Computed values

Compound  Case  Functional  Remark  Shortest Zr–O bond length [Å]  Longest Zr–O bond length [Å]  Zirconium–oxygen bond distance to the adsorbate [Å]
hydroxylated monoclinic ZrO2(-111), with 4.5 bridging OH per nm²  surface Zr atom (bonded to 6 O, and to O of the adsorbate; 1.6 Å below the adsorbate-free surface's top heavy atom; one of 2 alike) beside intact adsorbed Si(OEt)4, coverage 0.75 per nm²  r2SCAN+rVV10  a bond of the surface opens  2.04  2.28  2.33